{"compound": "GeSi", "space_group": "P2₁", "method": "the study of doping limits (r²SCAN, against HSE06's band edges)", "n-type pinning energy below the CBM [eV]": -0.72, "p-type doping limit relative to the valence band maximum [eV]": -1.54}